Computed values

gaseous Ir(CO)(CNMe) (name: carbonyl(methyl isocyanide)iridium) was studied in CCSD(T)//ωB97X-D3(BJ) (remark: not checked against measurements; a ground state's spin is unsure; the ion may have a lower form), where its adiabatic ionisation energy equals 7.47 eV.